First-principles data

When GeSeS [No. 14] is calculated with r2SCAN+rVV10 and r2SCAN, the Froehlich coupling parameter of the electron polaron is 0.646, the polaron binding energy E$_{pol}$ (electron) is 22 meV, the electron-polaron mass m$_{pol}$ is 0.69 m₀, the valence-band Fröhlich constant is 0.697, the E$_{bind}$ of the hole polaron is 24 meV and the polaron mass for holes is 0.81 m₀.